compound; symmetry; case; method; remark; result
Mg₂CuAs₂O₈; P-1; V_O⁰ center (site 4 of 4), supercell size: 26 atoms; hybrid DFT (HSE06); -; "calculated energy of the lowest unoccupied state relative to the highest occupied state 3.059 eV; total magnetization of the cell 2 μB; maximum atom-resolved spin moment 0.760 μB"
MgPd₄Zn₂Ga; P4/mmm; -; DFT (PBEsol); -; electronic DOS in a window of about ±0.4 eV centered on the Fermi energy 0.297 states/eV per atom
In₂TiO₅; Cmcm; Oᵢ⁰ center, supercell size: 48 atoms; HLE17; -; "calculated maximum gap around the Fermi energy 2.932 eV; calculated energy of the lowest unoccupied state relative to the highest occupied state 2.932 eV"
CrSbSe; P2₁3; -; PBEsol+DMFT; -; "maximum PM-phase persistent d-shell moment 3.518 μB; highest instantaneous on-site magnetic moment of the d electrons 3.711 μB"
TiNb₂Ga₂; -; thin (100)-oriented layer, ~14 Å thick, indexed on the ordered crystal's axes; SCAN+rVV10; doubtful: the cells may be in different spin or electronic states, so their differences needn't come from the stated change; work function Φ 4.0 eV
InAl2P2Sb; I-4m2; -; PET-OMAD-S (machine-learned potential); without LO-TO splitting; highest Γ-point phonon frequency 388 cm^-1
MgTiTa; P4/nmm; -; EAM (force field); -; "elastic stiffness c44 54.22 GPa; ν (Hill average) 0.314"
MgHfPt₂Bi₂; Fdd2; -; DFT (PBEsol); -; calculated energy of the lowest unoccupied state relative to the highest occupied state 0.000 eV
Sc₂PBi; R-3m; -; PET-OMAD-S (machine-learned potential); -; formation energy per atom -1.1 eV/atom
SrLa₂RuO₆; R-3; N_O center, 1 of 24 replaced; N12-SX; doubtful: the run may have ended in a false, metastable or unconverged electronic or spin state; "calculated maximum gap around the Fermi energy 1.551 eV; calculated energy of the lowest unoccupied state relative to the highest occupied state 1.551 eV; total magnetization of the cell 7 μB; maximum atom-resolved spin moment 1.587 μB"
YPtSi; Pnma; Pt_Si⁰ center, 24-site supercell, all Δμ = 0 relative to the elemental phases; TPSS; doubtful: it includes the strain energy of another functional's geometry; ΔE_f 0.5 eV
InAlAsSb; P3m1; (11-20)-oriented surface, 6.5 Å thick film; HLE16; -; CBM depth below vacuum 4.9 eV
Y6GaSn2; P-62m; -; SevenNet-l3i5 (machine-learned potential); -; formation energy per atom -0.6 eV/atom
BaAuAl₆; P4/mmm; Ga_Al center (5-fold site), 1 of 24 replaced; r²SCAN+SOC; -; electronic DOS in a window of about ±0.4 eV centered on the Fermi energy 0.236 states/eV per atom
SrAg₂Al₂; I4/mmm; -; r²SCAN+SOC; -; electronic DOS in a window of about ±0.2 eV centered on the Fermi energy 0.458 states/eV per atom
Sc₃As₂Te; I4/mmm; Te_As⁰ center, 30-site supercell, all Δμ = 0 relative to the elemental phases; BEEF-vdW; doubtful: it includes the strain energy of another functional's geometry; ΔE_f 0.4 eV
CaCuBN; P4/nmm; -; hybrid DFT (HSE06); -; electronic DOS in a window of about ±0.4 eV centered on the Fermi energy 0.216 states/eV per atom
Au3In3Sn2; -; (110) film, about 10 Å thick ({110} on the underlying tetragonal axes); DFT (r2SCAN); -; work function Φ 4.4 eV
Hf2Zn3; Cmcm; (001) surface, 8.4 Å film; r²SCAN+SOC; -; electronic DOS in a window of about ±0.2 eV centered on the Fermi energy 0.992 states/eV per atom
Sc₃Te₄; Cmmm; Zr_Sc center (site 1 of 2), 1 of 12 replaced; DFT (r2SCAN); -; "lattice parameter along the a axis 8.358 angstrom; b lattice parameter 11.56 angstrom; c 4.127 angstrom; average of the 6 shortest interatomic distances from the doping site 2.967 angstrom; relative variation of the volume per atom -0.262 %"
Ag₇Cu; Cmmm; V_Cu⁰ center, supercell size: 32 atoms; DFT (r2SCAN); -; "average outward displacement of the defect's nearest neighbors -0.008 angstrom; maximum host-atom displacement 0.099 angstrom"
Ga₂Al₅P₄As₃; R3m; Al_As⁰ center (site 1 of 3), 42-site supercell, all Δμ = 0 relative to the elemental phases; GAM; doubtful: it includes the strain energy of another functional's geometry; ΔE_f 4.1 eV
ZrTiPt2Si2; Pmc21; -; DFT (PBEsol); -; minimum optical phonon frequency ω_min at the Γ point (imaginary modes negative) 78.43 cm^-1
CdZn₃O₄; I-42m; (100)-oriented surface, 4.7 Å thick film; HSEsol; -; valence band maximum below the vacuum level 6.9 eV